SrNi6Al6TiO18 (R-3)
functional: HSE06
calculated lowest direct bandgap: 3.75 eV
calculated density: 5.13 g cm⁻³

Cu2CdGeSe2S2 (C2)
functional: HSE06
calculated lowest direct bandgap: 1.20 eV

Ga3CrTe6 (Cm)
functional: r²SCAN+rVV10
calculated lowest direct bandgap: 0.56 eV

Fe2VO5 (Cc)
functional: HSE06
calculated lowest direct bandgap: 2.72 eV
calculated density: 4.92 g cm⁻³
energy relative to competing phases: 18 meV atom⁻¹

CoAlB3O7(OH) (Fmm2)
functional: HSE06
calculated lowest direct bandgap: 3.61 eV

CoGaGeO5 (P-1)
functional: r²SCAN+U
calculated lowest direct bandgap: 2.56 eV

K2Si2O5·10H2O (C2)
functional: HSE06
calculated lowest direct bandgap: 6.68 eV

KOsO3 (R-3)
functional: HSE06
calculated lowest direct bandgap: 2.21 eV

alpha-Na2PtO3
functional: HSE06
calculated lowest direct bandgap: 3.32 eV

Y2Co(SO4)2(TeO3)2 (P-1)
functional: r²SCAN+U
calculated lowest direct bandgap: 3.72 eV

SrMn(CO3)2 (P63/mmc)
functional: r²SCAN+U
calculated lowest direct bandgap: 3.77 eV

LiTiSCl3 (P2/m)
functional: HSE06
calculated lowest direct bandgap: 2.34 eV

MgGa2TiO6 (Pna21)
functional: r²SCAN+rVV10
calculated lowest direct bandgap: 3.74 eV

Pb2ScRuO6 (C2/m)
functional: HSE06
calculated lowest direct bandgap: 1.82 eV

Ba2La2NbAs5 (Pmc21)
functional: r2SCAN
calculated lowest direct bandgap: 0.26 eV

ZnGe(NH3)2(NH)S2 (R3)
functional: HSE06
calculated lowest direct bandgap: 3.12 eV
calculated density: 1.48 g cm⁻³
energy relative to competing phases: 43 meV atom⁻¹

VSbO4Se (P1)
functional: r²SCAN+U+rVV10
calculated lowest direct bandgap: 1.18 eV

VSbF8 (C2/m)
functional: r²SCAN+rVV10
calculated lowest direct bandgap: 0.66 eV

YNiO2 (C2/m)
functional: r²SCAN+U
calculated lowest direct bandgap: 2.42 eV

AgCuAl2S4 (Pc)
functional: HSE06
calculated lowest direct bandgap: 3.19 eV

Bi2O3(SeO4) (P21)
functional: HSE06
calculated lowest direct bandgap: 1.84 eV

S (Pa-3)
functional: HSE06
calculated lowest direct bandgap: 3.35 eV

RuTa2O7 (Pmmm)
functional: r²SCAN+rVV10
calculated lowest direct bandgap: 0.76 eV

CuCd4O5 (I4/m)
functional: r²SCAN+U
calculated lowest direct bandgap: 0.18 eV